Formula & Symmetry & Functional & Result \\
\hline
Zn$_{2}$BrCl$_{3}$ & #25 & r²SCAN+rVV10 & zinc 3d occupation number per atom 10; DOS-weighted average of E − E$_{VBM}$ over occupied Zn 3d states -5.79 eV; bromine 4p occupation number per atom 5.6; DOS-weighted average of E − E$_{VBM}$ over occupied Br 4p states -1.81 eV; chlorine 3p occupation number per atom 5.6; DOS-weighted average of E − E$_{VBM}$ over occupied Cl 3p states -2.46 eV \\
Mg$_{6}$Zn$_{5}$Al intermetallic & #65 & r²SCAN & density of states at the Fermi level 0.31 per eV per atom \\
Cs$_{2}$PoOF$_{4}$ & #63 & r²SCAN & electron DOS effective mass 3.8 m_0; CB effective density of states at 300 K 1.9e+20 cm⁻³; gap to the next-higher conduction band 0.00 eV; effective hole mass 11 m_0; hole DOS effective mass 17 m_0; 300 K effective density of valence-band states N$_{V}$ 1.8e+21 cm⁻³ \\
barium platinum silicide BaPtSi$_{2}$ & #59 & r²SCAN & bulk modulus B 74 GPa \\
TiVMn2 & Fm-3m & r²SCAN & magnetic moment per atom 0.21 μ_B/atom \\
cesium calcium cadmium iodide Cs$_{2}$CaCdI$_{6}$ & #164 & r²SCAN+rVV10 & cesium 5p occupation number per atom 6.0; DOS-weighted average of E − E$_{VBM}$ over occupied Cs 5p states -7.55 eV; cadmium 4d occupation number per atom 10; DOS-weighted average of E − E$_{VBM}$ over occupied Cd 4d states -7.78 eV; iodine 5p occupation number per atom 5.6; DOS-weighted average of E − E$_{VBM}$ over occupied I 5p states -1.26 eV \\
cerium hafnium oxide Ce$_{4}$HfO$_{10}$ & #166 & r²SCAN & V/N 12.9 Å^3/atom \\
scandium ruthenium germanide ScRu$_{2}$Ge & #123 & r²SCAN & germanium 4p occupation number per atom 2.8; occupied Ge 4p band center relative to the Fermi level -3.90 eV \\
rubidium actinium protactinium telluride Rb$_{3}$Ac$_{2}$PaTe$_{6}$ & #12 & r²SCAN+rVV10 & V/N 41.4 Å^3/atom \\
scandium iridium silicide ScIr$_{2}$Si$_{4}$ & #62 & r²SCAN & interband imaginary permittivity ε″ at 0.5 eV 40; interband imaginary permittivity ε″ at 0.75 eV 25; interband imaginary permittivity ε″ at 1 eV 22; interband imaginary permittivity ε″ at 1.25 eV 17; interband imaginary permittivity ε″ at 1.5 eV 15; interband imaginary permittivity ε″ at 2 eV 13 \\
rubidium silver fluoride RbAg$_{2}$F$_{4}$ & #15 & r²SCAN & largest local spin moment inside an integration sphere 0.49 Bohr magnetons; altermagnetic stabilisation energy, min E$_{other}$ − min E$_{AM}$ -6.3 meV per magnetic atom \\
HfTi6Nb & Amm2 & r²SCAN & magnitude of e²qQ/h at the Nb site 14.2 MHz; highest-frequency Nb NQR line 2.29 MHz \\
Ca$_{2}$FeIr$_{2}$ intermetallic & #71 & r²SCAN & V/N 20.1 Å^3/atom \\
FeRh$_{5}$Al$_{4}$ intermetallic & #123 & r²SCAN & magnetic moment per atom 0.43 μ_B/atom \\
TiRuRhIr intermetallic & #47 & r²SCAN & titanium 3d occupation number per atom 2.8; occupied Ti 3d band center relative to the Fermi level -2.37 eV; ruthenium 4d occupation number per atom 7.3; occupied Ru 4d band center relative to the Fermi level -2.61 eV; rhodium 4d occupation number per atom 8.2; occupied Rh 4d band center relative to the Fermi level -2.99 eV \\
Pd12Sn3Si & P4/mmm & r²SCAN & Pd-4d N(E$_{F}$) per eV per Pd atom 0.27; Sn-5s N(E$_{F}$) per eV per Sn atom 0.038; Sn-5p N(E$_{F}$) per eV per Sn atom 0.049; Si-3p N(E$_{F}$) per eV per Si atom 0.046 \\
Mn$_{3}$(P$_{2}$O$_{7}$)$_{2}$ & #1 & r²SCAN+U & elastic constant C$_{24}$ 3.7 GPa; elastic constant C$_{25}$ 20.4 GPa; elastic constant C$_{26}$ 18.7 GPa; elastic constant C$_{34}$ -0.2 GPa; elastic constant C$_{35}$ 17.2 GPa; elastic constant C$_{36}$ 4.6 GPa \\
Cs$_{4}$H$_{2}$BrF & #74 & r²SCAN+rVV10 shifted to the HSE06 gap & optical absorption edge at 1 μm⁻¹ (direct transitions only) 4.19 eV; calculated absorption onset energy minus bandgap 0.11 eV; optical absorption edge at 10 μm⁻¹ (direct transitions only) 4.47 eV; direct-transition absorption coefficient α(589 nm) 0.00 per μm; photovoltaic efficiency limit of a 0.5 μm film from direct optical transitions 0.0 % \\
Tl$_{2}$Ra$_{2}$Ca$_{2}$Cu$_{3}$O$_{10}$ & #44 & r²SCAN+U & calculated band gap in the presence of spin-orbit coupling 0.00 eV \\
K$_{2}$Fe$_{2}$O(BO$_{3}$)$_{2}$ & #150 & r²SCAN+U shifted to the HSE06 gap & zero-frequency electronic refractive index 1.68; high-frequency dielectric constant ε$_{∞}$ 2.83; optical constant n at 589 nm 1.72; long-wavelength Δn 0.011; birefringence value (Δn) at λ = 589 nm 0.018; constringence 27 \\
La$_{3}$Ni$_{8}$Au intermetallic & #160 & r²SCAN & DOS at E$_{F}$ with SOC 0.54 per eV per atom \\
Ca2HfSnN4 & P2/m & r²SCAN & hafnium 5d occupation number per atom 1.9; DOS-weighted average of E − E$_{VBM}$ over occupied Hf 5d states -2.85 eV; tin 5s occupation number per atom 1.0; DOS-weighted average of E − E$_{VBM}$ over occupied Sn 5s states -8.00 eV; tin 5p occupation number per atom 1.2; DOS-weighted average of E − E$_{VBM}$ over occupied Sn 5p states -3.63 eV \\
potassium europium chloride KEu$_{2}$Cl$_{6}$ & #162 & r²SCAN+U & Curie temperature T$_{C}$ 11 K; magnetic transition temperature from mean-field theory (MFT) 22 K; Curie–Weiss temperature 22 K; width of the magnon spectrum 3.5 meV \\
Ta$_{4}$NiAl intermetallic & #124 & r²SCAN & Al–Al nearest-neighbor distance 2.48 Å; Ni–Ni nearest-neighbor distance 2.48 Å; NN Ta–Ni separation 2.59 Å \\